Calculated properties

Task: estimate the LDA result for ReS₄Se₄V₃ (#187).
Answer: density of states within about 0.4 eV of the Fermi level 0.638 states/eV per atom, spin polarisation near the Fermi level -5.96 % and largest spin moment on one atom 0.819 μB

Q: What does PBE give for Zr3TiNb2N6 (Pm) (+3% uniaxial strain along [100], other dimensions held)?
A: The density of states within about 0.4 eV of the Fermi level is 0.393 states/eV per atom, the energy relative to the unstrained cell is 12.51 meV/atom and the uniaxial stress, positive in tension is 11.72 GPa.

Task: estimate the PBEsol result for Al₅InN₅Sb (#156) (+1% biaxial strain in the (0001) plane) (remark: doubtful).
Answer: density of states within about 0.4 eV of the Fermi level 0.134 states/eV per atom

Q: What does PBEsol give for C14 Fe₂Hf?
A: The density of states within about 0.4 eV of the Fermi level is 0.971 states/eV per atom, the spin polarisation near the Fermi level is -8.34 % and the largest spin moment on one atom is 1.625 μB.

Q: What does PBEsol give for Cr₃O₄ (#227) (at 8 GPa)?
A: The density of states within about 0.4 eV of the Fermi level is 0.371 states/eV per atom, the spin polarisation near the Fermi level is -82.60 % and the largest spin moment on one atom is 2.561 μB.

Q: What does rev-vdW-DF2 give for AlC₂Ta₃ MAX phase (+2% uniaxial strain along [0001])?
A: The density of states within about 0.4 eV of the Fermi level is 0.187 states/eV per atom.

Q: What does rev-vdW-DF2 give for C₅GeSi₄Sn₂ (#8)?
A: The density of states within about 0.4 eV of the Fermi level is 0.110 states/eV per atom.

Task: estimate the r2SCAN result for AlGa₅N₃Sb₃ (#6).
Answer: density of states within about 0.4 eV of the Fermi level 0.119 states/eV per atom

Q: What does r2SCAN give for IrO₄Ru (#113) (-1.5% biaxial strain in the (110) plane)?
A: The density of states within about 0.4 eV of the Fermi level is 0.448 states/eV per atom, the energy relative to the unstrained cell is 11.51 meV/atom and the mean in-plane stress, positive in tension is -11.59 GPa.

Task: estimate the r2SCAN result for Cr₂N₂NbW (#129) (+1.5% biaxial strain in the (100) plane).
Answer: density of states within about 0.4 eV of the Fermi level 0.395 states/eV per atom, energy relative to the unstrained cell 8.218 meV/atom and mean in-plane stress, positive in tension 7.989 GPa

Task: estimate the LDA result for Ga₂NP (#8).
Answer: density of states within about 0.4 eV of the Fermi level 0.019 states/eV per atom

Task: estimate the r2SCAN result for Te (#55) (at 4 GPa) (remark: doubtful: differences from other cells or methods may come from unequal k-meshes, smearings or other settings).
Answer: density of states within about 0.4 eV of the Fermi level 0.540 states/eV per atom and enthalpy relative to the Pm-3m structure 0.59 meV/atom